First-principles data

Q: What does PBEsol ΔSCF on r2SCAN geometries give for a Ti atom (bonded to 2 N at 2.11 Å, 3 O at 2.15 to 2.25 Å and 1 Ti at 2.89 Å; 2.0 Å from the defect's centre; in the electrode's outer plane that the polarization points towards) at an N vacancy (1.1 Å into the electrode from the electrode's outer plane that the polarization points towards) in a stack of orthorhombic Hf0.5Zr0.5O2 thin film between (111)-oriented TiN electrodes, with 5.6 additional oxygen atoms per square nanometer (remark: atoms' shifts narrowly missed their lab check; one small model of the interface; the oxide has a head-to-head domain wall)?
A: The Ti 2p chemical shift relative to the same atom in the absence of the defect is -0.32 eV, the Ti 2p ΔBE, initial-state part (with defect minus without, same atom) is -0.34 eV and the Ti 2p chemical shift due to final-state effects, relative to the same atom in the defect-free system is 0.02 eV.